Computed values

crystal & space group & method & average electron effective mass [m₀] \\
\hline
AgUI6 & P-31m & r2SCAN+rVV10 & 3.60 \\
C$_{7}$H$_{6}$FNS & P-1, no. 2 & r2SCAN+rVV10 & 5.80 \\
C$_{15}$H$_{15}$NO$_{4}$ & P-1, no. 2 & r2SCAN+rVV10 & 3.00 \\
Rb$_{2}$TlSb & P2$_{1}$/m, no. 11 & r2SCAN+rVV10 & 0.65 \\
La2TiO5 & Pnma & r2SCAN meta-GGA & 2.80 \\
Cd$_{4}$B$_{6}$O$_{13}$ & I-43m, no. 217 & r2SCAN meta-GGA & 0.58 \\
ordered NaBr$_{0.25}$Cl$_{0.75}$O$_{3}$ & R3, no. 146 & r2SCAN meta-GGA & 20.00 \\
NaLi$_{2}$Sb$_{3}$S$_{6}$ & C2/m, no. 12 & r2SCAN meta-GGA & 0.33 \\
CsNiInCl6 & P312 & r2SCAN+U+rVV10 & 34.00 \\
MgV$_{2}$O$_{6}$ & C2/m, no. 12 & r2SCAN meta-GGA & 3.30 \\
C$_{13}$H$_{10}$ClN$_{3}$OS & P-1, no. 2 & r2SCAN+rVV10 & 10.00 \\
K$_{2}$BaTa$_{2}$O$_{7}$ & I4/mmm, no. 139 & r2SCAN meta-GGA & 0.48 \\